Computed values

Formula  Space group  Method  Volume [Å³/atom]
HfZrSnS6  R3  HSE06+D3(BJ)  21.7
Cd3GeI8  R-3m  rVV10  36.8